According to r2SCAN on HSE06 geometries, the point defect Feᵢ in diamond cubic elemental silicon (charge 0, spin 1, about Td symmetry, nucleus: Si with 4 Si at 2.36 Å, 6.09 Å from the atom with the most spin, mean of 24 alike) has a local spin population from Voronoi analysis of -0.002 electrons.